## MoSSe/MoSeTe vdW heterojunction
r2SCAN+rVV10 with HSE06 band edges results
conduction band offset E_c(MoSSe) − E_c(MoSeTe): -0.200 eV